Relaxed structures from a DFT study of interstitial O near the interface of orthorhombic Hf0.5Zr0.5O2(100) on amorphous SiO2

They can include metastable forms and reference structures, such as a clean host or a free molecule. Learned potentials proposed many of the starting structures, and made any amorphous part.

A periodic cell (Hf50O349Si74Zr50, charge -2), relaxed in HSE06:
523
Lattice="11.3553 11.343 0 -11.2586 11.343 0 0 0 25.8547" pbc="T T T"
O -2.63 5.856 0.014
O -4.844 12.566 0.022
O -2.502 17.257 0.017
O 3.083 17.335 0.049
O 2.952 5.931 0.109
O -1.568 7.917 0.078
O -0.064 10.128 0.054
O -2.417 11.997 0.067
O -1.419 19.307 0.142
O -6.223 7.618 0.212
O 5.005 7.643 0.216
O 7.329 8.859 0.178
O 6.826 12.374 0.22
O 0.102 21.485 0.248
O 0.413 6.735 0.33
O -3.943 8.854 0.325
O 9.408 13.191 0.31
O -6.034 15.591 0.328
O 0.594 18.142 0.335
O -8.704 10.932 0.352
O 2.472 10.86 0.36
O 4.995 15.497 0.396
Zr 2.425 13.079 0.925
Hf 1.397 16.324 0.904
Zr -2.17 4.098 0.986
Hf 1.156 4.952 1.016
Hf -7.578 9.29 0.975
Hf 3.594 9.258 1.046
Zr -8.794 13.124 0.987
Zr -4.374 10.84 1.133
Zr -1.946 15.552 1.134
Zr 4.691 5.849 1.312
Zr 0.019 8.528 1.27
Zr 6.854 10.638 1.342
Zr 4.726 17.177 1.345
Hf -0.886 11.842 1.41
O -0.798 13.944 1.446
Hf 5.953 14.111 1.355
Hf -5.235 14.174 1.373
Hf -3.035 18.766 1.384
Hf -3.043 7.373 1.462
Hf 10.549 11.871 1.465
Zr 0.139 19.778 1.482
O 8.818 10.758 1.781
O 4.276 12.965 1.774
O -6.961 13.1 1.837
O -0.372 3.726 1.881
O -4.68 6.145 1.863
O 1.912 8.419 1.885
O -2.567 10.48 1.946
O -4.694 17.658 1.947
O 2.113 20.015 1.897
O -5.85 10.115 2.325
O 2.008 14.663 2.304
O 5.248 10.1 2.38
O 7.687 14.661 2.449
O -0.107 16.118 2.415
O 0.94 1.074 2.48
O 2.024 3.368 2.476
O 0.992 12.351 2.454
O -3.527 14.699 2.533
O 2.993 16.944 2.52
O -2.398 5.567 2.626
O 3.144 5.565 2.591
O -7.01 7.868 2.629
O -1.365 7.883 2.628
O -2.484 17.005 2.643
O -1.516 19.282 2.633
O 4.182 7.875 2.663
O -0.254 10.176 2.698
O -4.678 12.386 2.669
O 6.506 12.346 2.775
O -0.21 21.537 2.812
O 7.412 8.855 2.889
O 0.708 6.155 2.969
O -5.975 15.478 2.98
O 5.253 15.501 2.958
O -1.506 1.636 3.113
O -3.757 8.433 3.138
O 2.997 10.743 3.061
O -8.21 10.893 3.091
O 0.706 18.372 3.08
O -1.527 12.648 3.292
Zr 0.128 14.133 3.355
Zr 0.25 2.842 3.631
Zr 2.429 7.33 3.627
Zr -6.58 11.905 3.615
Zr 4.596 11.858 3.606
Zr 2.574 18.839 3.648
Zr -4.248 5.133 3.665
Zr -4.21 16.487 3.705
Zr -2.048 9.688 3.769
Zr 9.261 9.688 3.773
Hf -0.886 17.475 3.917
Hf 3.433 4.087 4.008
Hf -5.582 8.612 3.968
Hf 5.644 8.615 3.956
Hf -9.99 10.93 4.031
Hf 1.221 10.918 3.985
Hf 7.997 13.156 4.026
Hf 3.398 15.453 3.978
Hf -1 6.298 4.054
Hf -3.308 13.14 4.085
O 3.549 13.387 4.436
O -5.48 6.524 4.494
O 5.846 6.582 4.524
O 1.259 8.789 4.517
O -7.69 13.376 4.505
O -0.95 4.24 4.557
O -3.293 11.044 4.583
O 8.123 11.135 4.565
O -1.05 15.408 4.556
O 1.52 20.303 4.664
O -6.213 10.365 5.016
O 5.079 10.361 5.02
O 0.548 12.695 5.01
O 0.529 1.303 5.056
O 2.782 5.826 5.107
O -1.714 8.082 5.123
O -3.986 14.932 5.124
O 7.338 14.91 5.058
O 2.833 17.221 5.058
O -1.661 19.477 5.111
O 1.694 3.572 5.242
O -2.83 5.823 5.246
O 1.734 14.963 5.213
O -2.747 17.182 5.239
O -7.299 8.108 5.274
O 3.943 8.105 5.269
O -0.576 10.392 5.287
O -5.083 12.659 5.33
O -0.515 21.734 5.317
O 6.248 12.651 5.361
O 7.003 8.846 5.645
O 0.212 6.54 5.739
O -4.361 8.813 5.745
O 2.483 11.136 5.711
O -6.56 15.639 5.721
O 4.703 15.613 5.681
O 0.214 17.827 5.699
O -8.779 11.176 5.775
O 9.23 13.385 5.766
O -2.177 13.336 5.86
Zr 2.323 13.201 6.234
Zr -2.195 4.081 6.31
Zr 4.589 6.37 6.287
Zr 0.086 8.64 6.276
Zr -4.456 10.898 6.309
Zr 6.865 10.903 6.284
Zr -8.924 13.184 6.302
Zr -2.158 15.427 6.323
Zr 4.639 17.69 6.265
Zr 0.127 19.973 6.253
Hf -3.173 7.434 6.611
Hf -7.666 9.692 6.604
Hf 3.643 9.712 6.598
Hf -0.884 11.996 6.602
Hf 10.426 11.99 6.621
Hf 5.881 14.242 6.647
Hf 1.417 16.494 6.642
Hf -3.096 18.785 6.575
Hf 1.376 5.147 6.661
Hf -5.396 14.254 6.674
O -4.878 6.239 7.123
O 1.931 8.594 7.147
O -4.821 17.614 7.128
O -0.355 4.009 7.191
O -2.623 10.839 7.203
O 8.681 10.876 7.204
O -7.115 13.14 7.232
O 4.164 13.115 7.177
O -0.306 15.344 7.186
O 1.976 19.92 7.177
O 0.83 1.165 7.61
O 5.401 10.259 7.636
O 0.878 12.505 7.585
O 3.146 5.691 7.692
O -1.401 7.976 7.675
O -5.923 10.255 7.66
O 7.662 14.797 7.72
O 3.193 17.029 7.675
O -1.346 19.32 7.669
O -0.262 10.239 7.827
O -3.64 14.802 7.767
O -0.214 21.575 7.84
O -2.527 5.704 7.86
O -7.03 8 7.882
O 4.277 8.009 7.872
O 2.041 14.761 7.933
O -2.479 17.06 7.856
O 1.995 3.423 7.953
O -4.731 12.517 7.989
O 6.561 12.528 7.991
O 7.53 8.611 8.318
O 0.813 17.635 8.348
O -1.532 1.793 8.434
O 0.768 6.296 8.353
O -3.778 8.585 8.358
O -8.232 10.847 8.397
O 3.074 10.839 8.374
O 5.286 15.335 8.413
O -6.012 15.356 8.427
O -1.474 13.12 8.454
Zr -4.366 5.24 8.909
Zr 2.508 7.458 8.876
Zr -2.072 9.76 8.885
Zr 9.234 9.758 8.882
Zr 4.78 12.008 8.936
Zr 0.232 14.251 8.941
Zr -4.309 16.598 8.914
Zr 2.553 18.796 8.876
Zr 0.185 2.904 8.953
Zr -6.515 12 8.964
Hf 1.225 10.85 9.134
Hf -1.088 6.444 9.187
Hf -10.08 10.84 9.15
Hf -1.037 17.788 9.182
Hf -5.603 8.727 9.289
Hf 5.715 8.736 9.273
Hf 7.976 13.294 9.343
Hf 3.471 15.408 9.336
Hf 3.434 4.065 9.353
Hf -3.322 13.297 9.357
O -5.598 6.634 9.697
O 5.711 6.649 9.697
O 1.225 8.796 9.661
O 1.276 20.135 9.681
O -0.98 4.382 9.839
O -0.938 15.724 9.835
O -2.99 11.304 10.002
O 8.314 11.308 9.989
O -7.707 13.34 10.014
O 3.596 13.34 9.993
O 0.653 1.235 10.109
O 0.713 12.583 10.096
O -6.117 10.494 10.248
O 5.191 10.501 10.223
O -1.649 19.526 10.245
O 2.745 5.855 10.259
O -1.695 8.183 10.251
O 2.793 17.192 10.258
O -2.887 6 10.407
O -0.579 10.409 10.361
O -3.951 15.08 10.428
O 7.357 15.075 10.409
O -2.837 17.346 10.407
O -0.537 21.747 10.371
O 1.611 3.57 10.631
O -7.405 8.228 10.574
O 3.9 8.235 10.56
O -5.052 12.825 10.642
O 6.253 12.829 10.636
O 1.66 14.914 10.623
O 7.028 8.986 10.946
O 0.024 6.586 11.014
O -4.284 8.984 10.966
O 4.718 15.674 11.048
O 0.067 17.927 11.017
O -2.144 2.242 11.147
O -9.029 10.866 11.139
O 2.285 10.872 11.121
O -6.586 15.682 11.056
O -2.097 13.587 11.158
Zr 4.469 6.438 11.445
Zr 0.134 8.697 11.437
Zr 4.517 17.772 11.449
Zr 0.179 20.037 11.448
Zr -2.258 4.304 11.488
Zr -9.078 12.916 11.511
Zr 2.234 12.921 11.499
Zr -2.207 15.651 11.491
Zr -4.562 10.989 11.686
Zr 6.746 10.996 11.667
Hf -1.288 11.78 11.659
Hf 10.023 11.781 11.663
Hf 1.239 5.292 11.848
Hf -3.067 7.586 11.835
Hf 1.29 16.637 11.845
Hf -3.02 18.932 11.832
Hf -5.344 14.417 12.102
Hf 5.962 14.415 12.095
O -4.913 6.404 12.164
O 6.395 6.406 12.162
O 1.816 8.276 12.303
Hf -7.963 9.519 12.328
Hf 3.351 9.528 12.304
O 1.857 19.613 12.319
O -0.442 4.024 12.519
O -0.383 15.365 12.514
O 0.27 1.511 12.599
O -2.85 11.154 12.612
O 8.453 11.152 12.601
O 0.322 12.855 12.592
O 3.006 5.851 12.83
O 3.054 17.197 12.833
O -1.404 8.21 12.883
O -0.339 10.363 12.936
O -1.364 19.554 12.889
O -0.299 21.706 12.949
O -2.518 5.833 12.99
O -7.803 12.368 12.979
O 3.514 12.372 12.968
O -2.472 17.177 12.991
O -6.15 10.422 13.084
O 5.163 10.423 13.063
O -5.187 12.64 13.144
O 6.131 12.639 13.133
O -6.679 7.761 13.2
O 4.627 7.765 13.189
O -3.804 15.182 13.235
O 7.508 15.18 13.221
O 1.889 3.313 13.261
O 1.959 14.646 13.257
Si 0.28 2.896 13.402
Si 0.347 14.241 13.394
O -4.004 8.307 13.544
O 7.297 8.317 13.534
Si -5.188 7.263 13.577
Si 6.118 7.269 13.572
O -6.726 14.794 13.57
O 4.594 14.796 13.574
O 0.803 5.88 13.773
Si -6.48 11.876 13.779
Si 4.837 11.875 13.765
O 0.851 17.213 13.775
Si -0.964 9.311 14.008
Si -0.928 20.654 14.02
Si -3.485 5.178 14.133
Si -3.439 16.527 14.138
O -8.596 9.879 14.208
O 2.722 9.889 14.185
Si 2.277 6.157 14.318
Si 2.323 17.498 14.322
Si 3.162 3.544 14.367
Si 3.224 14.883 14.373
O -4.803 6.044 14.62
O -4.755 17.399 14.621
O 0.311 8.77 14.824
O 0.342 20.108 14.84
O -0.268 2.689 14.858
O -0.164 14.057 14.864
O -2.097 9.616 15.121
O 9.19 9.619 15.127
O 2.896 4.918 15.166
O 2.526 7.47 15.202
Si 1.882 8.963 15.181
O 2.948 16.259 15.166
O 2.556 18.807 15.218
Si 1.912 20.301 15.207
O -6.531 12.019 15.409
O 4.805 12.016 15.396
O -2.6 4.984 15.47
O -8.419 13.724 15.451
O 2.927 13.729 15.477
O -2.553 16.339 15.475
O -10.889 11.641 15.979
O 0.401 11.658 15.998
Si -0.226 1.776 16.185
Si -0.183 13.143 16.187
O -1.77 7.35 16.433
Si -7.202 13.176 16.351
Si 4.161 13.176 16.353
O -1.751 12.989 16.536
O -6.224 14.47 16.539
O 5.143 14.471 16.531
O -1.772 18.711 16.469
Si -2.08 8.938 16.602
O 9.584 12.918 16.605
Si -2.07 20.304 16.619
Si -1.875 5.763 16.7
O 1.785 9.578 16.703
Si -1.868 17.122 16.725
O 1.81 20.915 16.731
O -0.476 5.016 17.031
O -0.475 16.378 17.092
Si 0.538 10.505 17.152
Si 0.565 21.858 17.165
O 0.57 2.649 17.287
O 0.585 13.997 17.323
O -3.508 9.124 17.39
O 7.755 9.18 17.402
O -0.858 9.682 17.383
O -3.8 14.368 17.36
O 7.569 14.351 17.361
O -0.834 21.036 17.387
O -7.678 12.761 17.848
Si -2.556 13.491 17.834
Si -5.263 14.872 17.769
Si 6.112 14.884 17.753
O 3.731 12.734 17.859
Si 8.799 13.481 17.889
Si -0.197 3.818 18.099
O -2.649 5.537 18.082
Si -0.195 15.159 18.138
O -5.224 16.451 18.144
O 6.17 16.462 18.132
O -2.687 16.893 18.079
O 0.808 11.33 18.521
O -10.57 11.397 18.518
O -3.084 12.188 18.606
O -1.53 3.095 18.702
O 8.263 12.24 18.749
O -1.544 14.425 18.697
Si 7 8.915 18.844
Si -4.173 8.878 18.871
Si -3.941 5.769 18.981
O 5.621 14.059 19.047
Si -3.984 17.145 18.962
O 5.382 9.031 19.126
O -5.756 14.02 19.052
O 7.241 7.377 19.208
O -5.774 9.048 19.185
O 0.676 4.327 19.327
O -3.951 7.34 19.254
Si -7.1 13.164 19.326
Si 4.311 13.163 19.33
O 0.677 15.652 19.376
O 1.248 6.885 19.691
O 1.382 18.192 19.697
O -3.412 9.89 19.872
O 7.663 9.945 19.894
O 0.878 20.718 19.941
O 0.505 9.345 20.05
Si 0.302 10.929 20.004
Si 8.524 11.297 20.027
Si -2.795 11.374 19.965
Si 0.369 22.225 19.998
O -6.746 11.794 20.074
O 4.761 11.846 20.117
O 10.048 10.885 20.169
O -1.23 11.293 20.234
O -3.808 5.006 20.388
Si 1.142 5.425 20.382
O 3.039 8.706 20.417
O -8.006 13.997 20.395
O 3.369 13.977 20.376
O -3.839 16.439 20.391
Si 1.229 16.742 20.4
O -8.082 8.547 20.491
Si 1.501 8.218 20.575
Si -6.49 8.755 20.634
Si 4.649 8.764 20.573
Si 1.704 19.521 20.566
O 2.605 5.089 20.932
O 2.7 16.384 20.921
O 1.115 11.699 21.141
O -3.448 12.215 21.146
O -10.387 11.733 21.217
O -6.224 15.709 21.219
O 5.164 15.675 21.225
O 5.181 7.425 21.314
O 8.146 12.134 21.329
Si 3.53 3.891 21.444
O -5.856 7.458 21.357
Si 3.652 15.206 21.427
O 0.16 5.508 21.669
O 5.057 9.896 21.655
O -6.178 9.95 21.686
Si -6.666 11.48 21.666
Si 4.763 11.468 21.697
Si 6.688 15.89 21.675
Si -4.712 15.983 21.664
O 0.274 16.872 21.701
O 1.012 7.93 22.092
O 1.086 19.319 22.053
O 7.322 14.516 22.205
O -4.057 14.618 22.173
Si -4.147 13.029 22.317
O -8.083 11.615 22.365
O 3.36 11.737 22.384
O -5.673 12.514 22.4
Si 7.348 12.932 22.449
O 5.855 12.327 22.511
Si -9.635 11.903 22.632
Si 1.781 11.917 22.581
O -4.678 5.686 22.822
Si 0.442 6.6 22.847
O -4.75 17.128 22.804
Si 0.563 17.992 22.849
Si -5.643 6.985 22.892
Si 5.469 7.029 22.866
O 3.305 3.635 23.028
O 3.449 14.941 23.011
O 1.467 13.399 23.144
O 1.382 2.046 23.218
O 4.105 6.66 23.616
O 4.294 18.03 23.578
O -0.894 6.727 23.729
O 6.167 8.233 23.712
O 1.278 10.821 23.667
O -3.336 12.721 23.658
O 1.64 6.197 23.829
O -4.906 8.134 23.777
O -10.109 10.829 23.755
O 8.152 12.706 23.831
O 1.809 17.616 23.781
O -0.745 18.105 23.771
Si 2.589 14.113 24.113
Si 2.494 2.803 24.17
Si 3.039 18.307 24.588
Si 2.859 6.899 24.651
O 3.379 13.009 24.956
O -7.902 13.082 24.994
O 2.912 19.825 25.097
O 2.713 8.422 25.154
Si 5.918 8.683 25.23
Si -3.404 13.024 25.215
Si -1.071 6.392 25.326
Si -5.259 8.634 25.258
Si 1.148 10.985 25.26
Si 8.018 13.203 25.34
Si -10.102 10.995 25.356
O 1.955 14.872 25.441
Si -0.924 17.797 25.374
O 1.877 3.526 25.543
O -5.937 10.079 25.524
O -0.591 4.76 25.572
O 5.244 10.092 25.64
O -0.435 16.149 25.648
O 0.628 12.447 25.736
O 7.525 14.706 25.672
O 0.636 1.131 25.824
O -3.315 14.523 25.785
